First-principles data

Q: What does r2SCAN+SOC give for a neutral gallium vacancy (site 3 of 3) in Sr<sub>2</sub>ZnGa<sub>4</sub>Ge<sub>3</sub> [#115] (30 atoms per supercell)?
A: The D(E) averaged from about 0.4 eV below to about 0.4 eV above E<sub>F</sub> is 0.267 states/eV per atom.

Q: What does r2SCAN give for a neutral nitrogen vacancy (site 3 of 6) in Cr<sub>3</sub>NbTi<sub>2</sub>N<sub>6</sub> [#156] (48 atoms per supercell)?
A: The D(E) averaged from about 0.4 eV below to about 0.4 eV above E<sub>F</sub> is 0.279 states/eV per atom, the spin polarization near the Fermi level is -23.26 %, the total spin magnetic moment of the cell is 29.5 μB and the maximum local spin moment is 2.501 μB.

Task: estimate the r2SCAN+rVV10 result for substitutional yttrium on the calcium site in Ca<sub>2</sub>Pd<sub>3</sub>Ag [#166] (doped with 12.5% yttrium).
Answer: D(E) averaged from about 0.4 eV below to about 0.4 eV above E<sub>F</sub> 0.397 states/eV per atom

Q: What does r2SCAN give for substitutional carbon on the nitrogen site (site 4 of 4) in Ta<sub>3</sub>W<sub>4</sub>N<sub>7</sub> [#187] (doped with 4.76% carbon)?
A: The D(E) averaged from about 0.4 eV below to about 0.4 eV above E<sub>F</sub> is 0.384 states/eV per atom.

Task: estimate the r2SCAN+SOC result for a neutral yttrium vacancy in Y<sub>2</sub>ScGa<sub>9</sub> [#123] (48 atoms per supercell).
Answer: D(E) averaged from about 0.4 eV below to about 0.4 eV above E<sub>F</sub> 0.368 states/eV per atom

Q: What does HSE12s give for an atomically thin sheet of TiSnSSe<sub>3</sub>?
A: The D(E) averaged from about 0.4 eV below to about 0.4 eV above E<sub>F</sub> is 0.110 states/eV per atom.

Q: What does LDA give for a neutral palladium vacancy (site 5 of 6) in Pd<sub>15</sub>AuIn<sub>4</sub> [#123] (40 atoms per supercell)?
A: The D(E) averaged from about 0.4 eV below to about 0.4 eV above E<sub>F</sub> is 0.805 states/eV per atom.

Q: What does LDA give for substitutional bismuth on the germanium site (next to 10 Mo) in Mo<sub>5</sub>Ge<sub>3</sub> [#15] (on 1 of 12 sublattice sites)?
A: The D(E) averaged from about 0.4 eV below to about 0.4 eV above E<sub>F</sub> is 0.728 states/eV per atom.

Q: What does r2SCAN+D3(BJ) give for tantalum disulfide (TaS<sub>2</sub>) [#166]?
A: The D(E) averaged from about 0.4 eV below to about 0.4 eV above E<sub>F</sub> is 0.460 states/eV per atom.

Q: What does HSE06 give for Hf<sub>2</sub>Sb [#139]?
A: The D(E) averaged from about 0.4 eV below to about 0.4 eV above E<sub>F</sub> is 0.560 states/eV per atom.

Q: What does HSE06 give for a neutral germanium-on-selenium antisite (site 1 of 3) in La<sub>8</sub>GeSe<sub>7</sub> [#139] (32 atoms per supercell)?
A: The D(E) averaged from about 0.4 eV below to about 0.4 eV above E<sub>F</sub> is 0.390 states/eV per atom.

Task: estimate the HISS result for Pd<sub>6</sub>S [#163].
Answer: D(E) averaged from about 0.4 eV below to about 0.4 eV above E<sub>F</sub> 0.317 states/eV per atom

Task: estimate the TM result for Ru substituting for Fe in Fe2Si3 [P-3m1] (1 in 18).
Answer: D(E) averaged from about 0.4 eV below to about 0.4 eV above E<sub>F</sub> 0.613 states/eV per atom

Q: What does HSE06 give for a neutral sulfur vacancy (site 5 of 8) in a sheet of HfNbSn<sub>2</sub>S<sub>8</sub> (36 atoms per supercell)?
A: The D(E) averaged from about 0.4 eV below to about 0.4 eV above E<sub>F</sub> is 0.177 states/eV per atom.

Q: What does HSE12s give for Mo substituting for Ru in CaNiRuGe2 [I-4m2] (1 in 5)?
A: The D(E) averaged from about 0.4 eV below to about 0.4 eV above E<sub>F</sub> is 0.293 states/eV per atom.

Task: estimate the PBEsol result for the neutral silicon self-interstitial in thorium disilicide (ThSi<sub>2</sub>) [#191] (24 atoms per supercell).
Answer: D(E) averaged from about 0.4 eV below to about 0.4 eV above E<sub>F</sub> 0.608 states/eV per atom

Q: What does HSEsol give for a neutral antimony-on-tin antisite in Sr<sub>3</sub>Sn<sub>4</sub>Sb [#140] (32 atoms per supercell)?
A: The D(E) averaged from about 0.4 eV below to about 0.4 eV above E<sub>F</sub> is 0.387 states/eV per atom.

Task: estimate the MS-PBEl result for WFePt<sub>2</sub> [#123].
Answer: D(E) averaged from about 0.4 eV below to about 0.4 eV above E<sub>F</sub> 0.557 states/eV per atom, spin polarization near the Fermi level -24.84 % and maximum local spin moment 3.115 μB

Q: What does rMS-RPBEl give for substitutional arsenic on the selenium site in Nb<sub>3</sub>WSeTe<sub>7</sub> [#8] (on 1 of 4 sublattice sites) (remark: doubtful: the cells may differ in a second way, such as a distortion that only some of them made, so their differences needn't come from the stated change)?
A: The D(E) averaged from about 0.4 eV below to about 0.4 eV above E<sub>F</sub> is 0.655 states/eV per atom.

Q: What does GAM give for substitutional mercury on the zinc site in MgTiZn<sub>2</sub> [#123] (on 1 of 16 sublattice sites)?
A: The D(E) averaged from about 0.4 eV below to about 0.4 eV above E<sub>F</sub> is 0.585 states/eV per atom.

Q: What does BEEF-vdW give for a neutral germanium vacancy (site 5 of 8) in SnGe<sub>8</sub>C [#8] (30 atoms per supercell) (remark: doubtful: the cells may differ in a second way, such as a distortion that only some of them made, so their differences needn't come from the stated change)?
A: The D(E) averaged from about 0.4 eV below to about 0.4 eV above E<sub>F</sub> is 0.226 states/eV per atom.

Task: estimate the r2SCAN+D3(BJ)-ATM result for TaSn<sub>2</sub> [#151].
Answer: D(E) averaged from about 0.4 eV below to about 0.4 eV above E<sub>F</sub> 0.400 states/eV per atom

Task: estimate the PBEsol+SOC result for substitutional zirconium on the iron site (4-fold site) in iron(II,III) oxide (Fe<sub>3</sub>O<sub>4</sub>) [#227] (doped with 16.7% zirconium) (remark: doubtful: the cells may be in different spin or electronic states, so their differences needn't come from the stated change).
Answer: D(E) averaged from about 0.4 eV below to about 0.4 eV above E<sub>F</sub> 0.641 states/eV per atom, total spin magnetic moment of the cell 21.97 μB and maximum local spin moment 3.789 μB

Q: What does r2SCAN give for substitutional iridium on the ruthenium site in RuNiCu [#156] (on 1 of 9 sublattice sites)?
A: The D(E) averaged from about 0.4 eV below to about 0.4 eV above E<sub>F</sub> is 1.130 states/eV per atom.